Computed values

derived from HSE06, and from the study of self-trapping (r²SCAN, with the carrier's self-interaction removed) gives orthorhombic potassium pertechnetate [Pnma, orthorhombic] a computed band gap minus the self-trapped hole level depth of 2.71 eV. derived from HSE06, and from the study of self-trapping (r²SCAN+rVV10, with the carrier's self-interaction removed) gives hexagonal Cs<sub>3</sub>Sc<sub>2</sub>Br<sub>9</sub> [P6<sub>3</sub>/mmc, hexagonal] a computed band gap minus the self-trapped hole level depth of 2.17 eV.